Computed values

crystal, space group, system, functional, remark, highest optical phonon frequency at Γ [cm^-1]
ordered ZnSe₀.₅Te₀.₅, P3m1, -, r2SCAN, without LO-TO splitting, 209
SnSiO4, P2, -, MACE-MPA-0 (machine-learned potential), without LO-TO splitting, 1002
C15 MgZn₂, Fd-3m, -, revPBE, without LO-TO splitting, 281
ordered InSe₀.₅S₀.₅, -, 2D form, PBE, without LO-TO splitting, 263